First-principles data

Within r2SCAN, an Y3As2P(0001) slab [P-3m1, no. 164] (outermost layer a half layer of Y, subsurface As, Y and P) is found to have an outer atoms move out from slab middle (Y) of -0.45 Å. Within r2SCAN, a GeVO2(0001) slab [R-3m, no. 166] (outermost layer a half layer of Ge, subsurface O) is found to have an outer atoms move out from slab middle (Ge) of -0.20 Å. a BaFe2(P2O7)2(001) slab [P-1, no. 2] (outermost layer a half layer of Ba, subsurface O) was studied in r2SCAN+U, where its outer atoms move out from slab middle (Ba) equals -0.68 Å. The (101) surface of USbTe [P4/nmm] (ending in Te over Sb) was studied in r2SCAN+rVV10, where its outer atoms move out from slab middle (Te) equals 0.07 Å. Within r2SCAN, a Co3Ni8(113) slab [C2/m, no. 12] (outermost layer Co3Ni8, subsurface Co3Ni8) is found to have an outer atoms move out from slab middle (Ni) of -0.03 Å and an outer atoms move out from slab middle (Co) of -0.05 Å. Within r2SCAN, the (011) surface of RbHg2 [Imma] (ending in Rb over Hg) is found to have an outer atoms move out from slab middle (Rb) of 0.13 Å. a W2CoB2(112) slab [Immm, no. 71] (outermost layer B, subsurface W) was studied in r2SCAN, where its outer atoms move out from slab middle (B) equals -0.06 Å. The (010) surface of Sr5Ge2P6 [Pbam] (ending in Sr over P) was studied in r2SCAN+rVV10, where its outer atoms move out from slab middle (Sr) equals -0.08 Å. Within r2SCAN, a (001) slab of ZnNi2O3(O2) [C2/m, no. 12] (outermost layer NiO, subsurface O) is found to have an outer atoms move out from slab middle (Ni) of -0.09 Å and an outer atoms move out from slab middle (O) of -0.02 Å. Within r2SCAN, the (001) surface of Sr4V3O10 [I4/mmm] (ending in O over Sr) is found to have an outer atoms move out from slab middle (O) of -0.03 Å. a NaH2AsO4·H2O(101) slab [P2_1/m, no. 11] (outermost layer a half layer of H, subsurface 2 O) was studied in r2SCAN+rVV10, where its outer atoms move out from slab middle (H) equals 0.00 Å. a Ba2IrO4(101) slab [I4_1/acd, no. 142] (outermost layer O, subsurface BaO and Ir) was studied in r2SCAN, where its outer atoms move out from slab middle (O) equals 0.06 Å. The (010) surface of In3AlN4 [Cm] (ending in In3AlN4 over In3AlN4) was studied in r2SCAN, where its outer atoms move out from slab middle (Al) equals -0.44 Å. A (21-30) slab of silica (SiO2) [P6_322, no. 182] (outermost layer O, subsurface Si2O, O and O) was studied in r2SCAN, where its outer atoms move out from slab middle (O) equals -0.83 Å. a γ-lithium thiophosphate(010) slab (outermost layer Li2S2, subsurface PS) was studied in r2SCAN, where its outer atoms move out from slab middle (Li) equals -0.33 Å and its outer atoms move out from slab middle (S) equals 0.09 Å. Within r2SCAN, a double perovskite La2MgGeO6(11-20) slab (outermost layer O, subsurface O and O) is found to have an outer atoms move out from slab middle (O) of -0.27 Å.